Relaxed structures from a DFT study of interstitial Ga at the Lomer edge dislocation in Si (Fd-3m)

They can include metastable forms and reference structures, such as a clean host or a free molecule. Learned potentials proposed many of the starting structures, and made any amorphous part.

The defect in the dipole's cell (GaSi560, charge +1), relaxed in r2SCAN:
561
Lattice="19.118 -19.3038 -1.9265 19.1181 19.3038 1.9234 0 0 15.3992" pbc="T T T"
Si 19.199 -17.249 -0.001
Si 21.215 -15.866 -0.002
Si 17.392 -15.84 -0.002
Si 15.897 -11.673 0
Si 19.629 -11.737 -0.002
Si 23.468 -11.734 -0.002
Si 12.124 -11.557 -0.002
Si 25.448 -10.373 -0.002
Si 10.194 -10.29 -0.001
Si 14.049 -10.294 -0.002
Si 17.787 -10.314 -0.001
Si 21.553 -10.343 -0.002
Si 8.272 -6.472 0
Si 12.114 -6.471 -0.001
Si 15.824 -6.309 -0.001
Si 19.53 -6.19 -0.002
Si 23.398 -6.163 -0.002
Si 27.362 -6.052 -0.003
Si 31.292 -6.057 -0.003
Si 10.193 -5.238 -0.001
Si 6.489 -5.023 -0.001
Si 13.896 -5.022 -0.001
Si 17.576 -4.814 -0.002
Si 21.396 -4.802 -0.002
Si 25.302 -4.749 -0.003
Si 33.342 -4.745 -0.002
Si 29.329 -4.603 -0.003
Si 8.996 -1.248 -0.001
Si 11.375 -1.248 -0.001
Si 28.321 -1.154 -0.004
Si 5.409 -0.767 0
Si 14.951 -0.768 -0.001
Si 1.54 -0.71 0
Si 18.789 -0.712 -0.001
Si 22.592 -0.67 -0.002
Si 35.906 -0.667 -0.003
Si 31.954 -0.552 -0.003
Ga 26.152 -0.26 -0.003
Si 18.852 -18.592 1.924
Si 17.581 -14.483 1.924
Si 21.395 -14.496 1.923
Si 19.534 -13.104 1.923
Si 23.395 -13.136 1.923
Si 15.838 -12.979 1.929
Si 10.193 -9.01 1.924
Si 14.048 -9.009 1.923
Si 17.785 -8.979 1.924
Si 21.553 -8.951 1.922
Si 25.449 -8.938 1.922
Si 29.316 -8.937 1.924
Si 8.262 -7.746 1.924
Si 12.125 -7.746 1.924
Si 15.893 -7.622 1.923
Si 19.629 -7.557 1.923
Si 23.473 -7.567 1.922
Si 27.379 -7.494 1.925
Si 10.191 -3.993 1.924
Si 6.581 -3.723 1.925
Si 13.801 -3.723 1.924
Si 17.382 -3.46 1.924
Si 21.214 -3.431 1.921
Si 25.176 -3.324 1.898
Si 33.473 -3.349 1.924
Si 8.502 -2.479 1.925
Si 11.879 -2.478 1.924
Si 4.985 -2.099 1.925
Si 15.394 -2.097 1.923
Si 19.188 -2.048 1.923
Si 23.048 -2 1.918
Si 35.574 -2.021 1.923
Si 31.577 -1.903 1.935
Si 7.935 1.893 1.924
Si 12.437 1.894 1.925
Si 3.936 2.02 1.925
Si 16.43 2.024 1.927
Si 20.276 2.065 1.933
Si 34.523 2.101 1.922
Si 27.613 2.441 1.943
Si 10.186 3.108 1.925
Si 6.041 3.341 1.924
Si 14.329 3.343 1.926
Si 18.266 3.444 1.927
Si 25.7 3.719 1.916
Si 32.951 3.75 1.934
Si 29.296 3.982 1.918
Si 8.256 7.479 1.924
Si 12.129 7.478 1.924
Si 16.035 7.567 1.925
Si 19.868 7.576 1.927
Si 23.611 7.626 1.924
Si 27.379 7.751 1.923
Si 10.193 8.92 1.924
Si 14.057 8.926 1.924
Si 17.946 8.963 1.925
Si 21.721 8.987 1.924
Si 25.455 9.013 1.923
Si 23.68 12.994 1.923
Si 16.115 13.134 1.924
Si 19.978 13.108 1.924
Si 18.114 14.496 1.924
Si 21.928 14.488 1.924
Si 29.381 -3.209 1.99
Si 27.176 -1.994 2.006
Si 24.007 2.201 2.004
Si 31.027 2.518 1.959
Si 22.039 3.53 1.953
Si 19.2 -17.249 3.848
Si 21.216 -15.866 3.848
Si 17.395 -15.839 3.849
Si 19.63 -11.736 3.848
Si 23.468 -11.734 3.847
Si 12.123 -11.558 3.846
Si 25.448 -10.372 3.848
Si 10.194 -10.29 3.849
Si 14.048 -10.294 3.847
Si 21.554 -10.342 3.847
Si 8.273 -6.472 3.849
Si 12.114 -6.472 3.849
Si 15.824 -6.311 3.849
Si 19.532 -6.189 3.846
Si 23.404 -6.156 3.84
Si 10.193 -5.238 3.849
Si 6.49 -5.023 3.85
Si 13.896 -5.023 3.849
Si 17.576 -4.816 3.849
Si 21.397 -4.801 3.846
Si 25.303 -4.727 3.841
Si 9 -1.246 3.849
Si 11.381 -1.247 3.85
Si 5.41 -0.766 3.85
Si 14.969 -0.766 3.849
Si 1.541 -0.71 3.85
Si 18.839 -0.708 3.85
Si 35.909 -0.668 3.847
Si 26.679 -0.538 3.846
Si 7.543 0.543 3.849
Si 12.835 0.544 3.849
Si 3.603 0.667 3.85
Si 16.774 0.67 3.849
Si 24.513 0.775 3.848
Si 34.106 0.769 3.849
Si 10.189 4.569 3.85
Si 6.167 4.739 3.849
Si 25.612 5.023 3.846
Si 29.303 5.235 3.845
Si 8.229 6.032 3.849
Si 23.679 6.311 3.847
Si 27.389 6.479 3.849
Si 31.229 6.468 3.843
Si 21.724 10.321 3.849
Si 25.456 10.296 3.848
Si 14.064 10.359 3.849
Si 19.879 11.742 3.849
Si 23.612 11.682 3.848
Si 22.118 15.843 3.848
Si 18.295 15.866 3.849
Si 20.309 17.251 3.848
Si 15.899 -11.67 3.853
Si 17.789 -10.311 3.85
Si 27.357 -6.051 3.852
Si 31.309 -6.081 3.869
Si 29.355 -4.651 3.894
Si 33.344 -4.746 3.852
Si 22.711 -0.662 3.851
Si 31.976 -0.548 3.853
Si 20.645 0.716 3.85
Si 28.145 1.237 3.868
Si 30.524 1.244 3.855
Si 14.21 4.739 3.851
Si 18.1 4.812 3.853
Si 21.892 4.858 3.878
Si 33.029 5.041 3.859
Si 12.15 6.032 3.85
Si 16.101 6.167 3.851
Si 19.947 6.222 3.861
Si 17.954 10.351 3.851
Si 16.037 11.734 3.85
Si 12.139 11.803 3.853
Si 18.851 -18.593 5.773
Si 17.583 -14.482 5.773
Si 21.395 -14.496 5.772
Si 19.535 -13.103 5.773
Si 23.395 -13.136 5.772
Si 15.832 -12.987 5.774
Si 10.194 -9.01 5.774
Si 14.046 -9.012 5.774
Si 17.787 -8.975 5.773
Si 21.555 -8.948 5.77
Si 25.447 -8.939 5.774
Si 29.314 -8.935 5.774
Si 8.262 -7.746 5.774
Si 12.125 -7.746 5.774
Si 15.891 -7.624 5.774
Si 19.631 -7.554 5.772
Si 23.475 -7.562 5.769
Si 27.373 -7.494 5.777
Si 10.192 -3.993 5.774
Si 6.582 -3.722 5.774
Si 13.802 -3.723 5.774
Si 17.385 -3.459 5.773
Si 21.213 -3.433 5.773
Si 25.163 -3.34 5.772
Si 33.469 -3.346 5.774
Si 29.328 -3.127 5.772
Si 8.503 -2.478 5.774
Si 11.88 -2.479 5.774
Si 4.986 -2.099 5.775
Si 15.398 -2.098 5.773
Si 19.194 -2.052 5.773
Si 23.055 -2.019 5.773
Si 35.573 -2.021 5.772
Si 27.063 -1.906 5.771
Si 31.575 -1.9 5.775
Si 7.936 1.893 5.774
Si 12.443 1.893 5.774
Si 3.937 2.02 5.774
Si 16.444 2.021 5.774
Si 20.302 2.057 5.776
Si 24.1 2.106 5.777
Si 34.527 2.102 5.773
Si 27.625 2.48 5.78
Si 31.009 2.483 5.778
Si 10.189 3.107 5.774
Si 6.042 3.341 5.774
Si 14.337 3.341 5.774
Si 18.284 3.437 5.774
Si 22.107 3.468 5.776
Si 25.702 3.723 5.772
Si 32.932 3.727 5.774
Si 29.315 3.992 5.773
Si 8.255 7.479 5.774
Si 12.129 7.478 5.775
Si 16.035 7.568 5.776
Si 19.867 7.579 5.783
Si 23.615 7.624 5.773
Si 27.38 7.751 5.775
Si 10.193 8.919 5.776
Si 14.056 8.927 5.776
Si 17.945 8.966 5.779
Si 21.723 8.985 5.773
Si 25.456 9.013 5.774
Si 23.681 12.994 5.773
Si 16.117 13.135 5.774
Si 19.979 13.108 5.774
Si 18.116 14.496 5.774
Si 21.929 14.488 5.773
Si 19.2 -17.249 7.698
Si 21.216 -15.866 7.697
Si 17.394 -15.839 7.697
Si 15.9 -11.67 7.694
Si 19.632 -11.734 7.697
Si 23.466 -11.735 7.697
Si 12.123 -11.559 7.701
Si 25.446 -10.375 7.697
Si 10.194 -10.29 7.699
Si 14.048 -10.295 7.7
Si 17.789 -10.31 7.696
Si 21.556 -10.338 7.697
Si 8.273 -6.472 7.699
Si 12.114 -6.471 7.699
Si 15.824 -6.31 7.698
Si 19.531 -6.19 7.698
Si 23.397 -6.164 7.697
Si 27.353 -6.04 7.697
Si 31.283 -6.047 7.697
Si 10.193 -5.238 7.699
Si 6.49 -5.023 7.699
Si 13.896 -5.023 7.699
Si 17.576 -4.815 7.698
Si 21.395 -4.803 7.698
Si 25.292 -4.742 7.697
Si 33.34 -4.744 7.698
Si 29.319 -4.582 7.697
Si 9.001 -1.245 7.699
Si 11.382 -1.246 7.699
Si 5.41 -0.766 7.699
Si 14.972 -0.766 7.698
Si 1.541 -0.71 7.699
Si 18.844 -0.709 7.698
Si 22.72 -0.665 7.698
Si 35.907 -0.668 7.697
Si 26.669 -0.545 7.697
Si 31.967 -0.547 7.697
Si 7.543 0.543 7.699
Si 12.838 0.543 7.699
Si 3.603 0.667 7.699
Si 16.779 0.668 7.698
Si 20.654 0.711 7.698
Si 24.529 0.767 7.698
Si 34.102 0.767 7.696
Si 28.129 1.241 7.697
Si 30.511 1.244 7.698
Si 10.19 4.568 7.699
Si 6.167 4.739 7.699
Si 14.215 4.737 7.699
Si 18.109 4.807 7.697
Si 21.923 4.824 7.698
Si 25.609 5.025 7.698
Si 33.022 5.029 7.697
Si 29.314 5.241 7.697
Si 8.229 6.031 7.699
Si 12.152 6.03 7.699
Si 16.108 6.162 7.697
Si 19.968 6.201 7.698
Si 23.68 6.311 7.698
Si 27.393 6.473 7.698
Si 31.235 6.474 7.697
Si 21.726 10.321 7.698
Si 25.456 10.297 7.698
Si 14.068 10.351 7.707
Si 17.951 10.356 7.699
Si 16.035 11.736 7.7
Si 19.88 11.741 7.699
Si 23.613 11.684 7.698
Si 12.147 11.791 7.713
Si 22.118 15.843 7.698
Si 18.295 15.867 7.699
Si 20.31 17.251 7.698
Si 18.852 -18.592 9.623
Si 17.582 -14.482 9.622
Si 21.394 -14.496 9.622
Si 19.535 -13.103 9.622
Si 23.394 -13.137 9.622
Si 15.838 -12.979 9.618
Si 10.194 -9.011 9.623
Si 14.049 -9.009 9.624
Si 17.786 -8.978 9.623
Si 21.555 -8.948 9.625
Si 25.447 -8.939 9.62
Si 29.314 -8.936 9.62
Si 8.262 -7.746 9.624
Si 12.125 -7.746 9.623
Si 15.893 -7.622 9.623
Si 19.63 -7.556 9.623
Si 23.475 -7.562 9.625
Si 27.374 -7.494 9.617
Si 10.192 -3.993 9.624
Si 6.582 -3.722 9.624
Si 13.803 -3.722 9.623
Si 17.385 -3.459 9.622
Si 21.213 -3.433 9.623
Si 25.163 -3.34 9.622
Si 33.469 -3.346 9.621
Si 29.328 -3.127 9.622
Si 8.503 -2.478 9.623
Si 11.88 -2.479 9.624
Si 4.986 -2.099 9.624
Si 15.398 -2.098 9.623
Si 19.194 -2.052 9.623
Si 23.055 -2.019 9.623
Si 35.573 -2.021 9.621
Si 27.063 -1.906 9.623
Si 31.574 -1.9 9.62
Si 7.936 1.893 9.624
Si 12.443 1.893 9.623
Si 3.937 2.02 9.624
Si 16.444 2.021 9.622
Si 20.301 2.057 9.62
Si 24.1 2.107 9.619
Si 34.527 2.102 9.619
Si 27.625 2.48 9.615
Si 31.009 2.484 9.618
Si 10.189 3.107 9.623
Si 6.042 3.341 9.623
Si 14.338 3.34 9.623
Si 18.284 3.438 9.622
Si 22.107 3.468 9.621
Si 25.702 3.723 9.623
Si 32.932 3.727 9.62
Si 29.315 3.993 9.622
Si 8.254 7.478 9.623
Si 12.129 7.476 9.623
Si 16.041 7.56 9.622
Si 19.868 7.579 9.614
Si 23.616 7.624 9.623
Si 27.38 7.751 9.62
Si 10.191 8.918 9.623
Si 14.065 8.914 9.623
Si 17.946 8.964 9.619
Si 21.724 8.985 9.623
Si 25.456 9.013 9.622
Si 23.681 12.995 9.623
Si 16.113 13.136 9.624
Si 19.978 13.108 9.623
Si 18.114 14.496 9.623
Si 21.928 14.488 9.623
Si 19.199 -17.249 11.548
Si 21.215 -15.866 11.547
Si 17.393 -15.839 11.547
Si 15.897 -11.673 11.547
Si 19.629 -11.737 11.548
Si 23.468 -11.734 11.547
Si 12.124 -11.557 11.549
Si 25.448 -10.372 11.546
Si 10.194 -10.29 11.549
Si 14.049 -10.293 11.549
Si 17.787 -10.313 11.548
Si 21.553 -10.343 11.547
Si 8.273 -6.472 11.549
Si 12.114 -6.472 11.548
Si 15.824 -6.31 11.548
Si 19.532 -6.19 11.549
Si 27.357 -6.051 11.542
Si 31.309 -6.082 11.525
Si 10.193 -5.238 11.549
Si 6.49 -5.023 11.548
Si 13.897 -5.023 11.548
Si 17.576 -4.815 11.547
Si 21.397 -4.801 11.549
Si 29.356 -4.651 11.5
Si 33.345 -4.748 11.542
Si 9 -1.246 11.548
Si 11.381 -1.246 11.549
Si 5.41 -0.766 11.549
Si 14.969 -0.765 11.547
Si 1.541 -0.71 11.549
Si 18.838 -0.708 11.547
Si 22.71 -0.661 11.544
Si 35.909 -0.668 11.546
Si 26.679 -0.539 11.549
Si 31.976 -0.548 11.541
Si 7.543 0.543 11.549
Si 12.835 0.544 11.548
Si 3.603 0.667 11.549
Si 16.774 0.67 11.547
Si 20.644 0.716 11.545
Si 24.513 0.775 11.548
Si 34.106 0.769 11.544
Si 28.145 1.237 11.527
Si 30.524 1.244 11.54
Si 10.189 4.568 11.548
Si 6.167 4.738 11.549
Si 14.21 4.738 11.547
Si 18.101 4.81 11.545
Si 21.893 4.857 11.519
Si 25.613 5.023 11.549
Si 33.03 5.042 11.535
Si 29.303 5.235 11.549
Si 8.228 6.032 11.548
Si 12.15 6.03 11.548
Si 16.103 6.164 11.548
Si 19.948 6.222 11.536
Si 23.679 6.311 11.549
Si 27.389 6.479 11.546
Si 14.069 10.35 11.54
Si 17.955 10.35 11.547
Si 21.724 10.321 11.547
Si 25.456 10.296 11.547
Si 16.038 11.732 11.547
Si 19.879 11.741 11.548
Si 23.613 11.682 11.547
Si 12.147 11.79 11.533
Si 22.118 15.843 11.548
Si 18.295 15.866 11.548
Si 20.309 17.251 11.548
Si 23.405 -6.156 11.554
Si 25.303 -4.727 11.553
Si 31.229 6.468 11.551
Si 29.382 -3.209 13.404
Si 27.178 -1.996 13.387
Si 24.008 2.201 13.393
Si 31.028 2.518 13.436
Si 22.039 3.529 13.445
Si 18.85 -18.592 13.473
Si 17.58 -14.483 13.472
Si 21.394 -14.496 13.472
Si 19.533 -13.104 13.472
Si 23.394 -13.136 13.472
Si 15.833 -12.983 13.473
Si 10.194 -9.01 13.474
Si 14.049 -9.009 13.473
Si 17.785 -8.979 13.473
Si 21.553 -8.951 13.472
Si 25.449 -8.938 13.472
Si 29.316 -8.937 13.471
Si 8.261 -7.746 13.474
Si 12.126 -7.745 13.473
Si 15.893 -7.622 13.473
Si 19.629 -7.557 13.473
Si 23.474 -7.567 13.472
Si 27.379 -7.494 13.469
Si 10.191 -3.993 13.473
Si 6.58 -3.723 13.473
Si 13.801 -3.723 13.473
Si 17.383 -3.46 13.472
Si 21.214 -3.431 13.474
Si 33.473 -3.35 13.47
Si 25.177 -3.324 13.496
Si 8.502 -2.479 13.472
Si 11.879 -2.478 13.474
Si 4.985 -2.099 13.474
Si 15.394 -2.097 13.473
Si 19.188 -2.047 13.474
Si 23.048 -2 13.477
Si 35.574 -2.021 13.471
Si 31.578 -1.904 13.459
Si 7.934 1.893 13.474
Si 12.437 1.893 13.473
Si 3.936 2.02 13.474
Si 16.43 2.023 13.471
Si 20.276 2.064 13.464
Si 34.523 2.101 13.47
Si 27.612 2.441 13.452
Si 10.186 3.108 13.473
Si 6.04 3.341 13.473
Si 14.329 3.343 13.473
Si 18.267 3.443 13.471
Si 25.7 3.719 13.479
Si 32.951 3.75 13.46
Si 29.295 3.982 13.476
Si 8.255 7.479 13.473
Si 12.129 7.477 13.473
Si 16.035 7.567 13.473
Si 19.868 7.576 13.47
Si 23.611 7.626 13.472
Si 27.379 7.751 13.472
Si 10.193 8.919 13.472
Si 14.057 8.927 13.472
Si 17.946 8.963 13.472
Si 21.721 8.987 13.472
Si 25.455 9.013 13.473
Si 23.681 12.994 13.472
Si 16.118 13.133 13.472
Si 19.979 13.108 13.473
Si 18.116 14.496 13.472
Si 21.929 14.488 13.473
Si 7.542 0.543 15.399
Si 12.825 0.545 15.398
Si 3.602 0.667 15.399
Si 16.747 0.673 15.398
Si 20.572 0.724 15.398
Si 34.099 0.767 15.396
Si 24.14 1.013 15.398
Si 28.235 1.271 15.397
Si 30.622 1.333 15.397
Si 10.189 4.569 15.398
Si 6.167 4.739 15.398
Si 14.21 4.739 15.399
Si 18.1 4.811 15.398
Si 21.901 4.849 15.398
Si 25.607 5.028 15.397
Si 33.023 5.035 15.397
Si 29.306 5.234 15.397
Si 8.228 6.032 15.398
Si 12.15 6.032 15.398
Si 16.101 6.167 15.398
Si 19.952 6.216 15.398
Si 23.675 6.315 15.397
Si 27.39 6.477 15.397
Si 31.23 6.47 15.397
Si 21.723 10.321 15.398
Si 25.455 10.296 15.397
Si 14.064 10.358 15.399
Si 17.953 10.35 15.398
Si 16.037 11.734 15.398
Si 19.878 11.742 15.398
Si 23.612 11.682 15.397
Si 12.139 11.803 15.394
Si 22.118 15.843 15.398
Si 18.295 15.866 15.398
Si 20.309 17.251 15.398
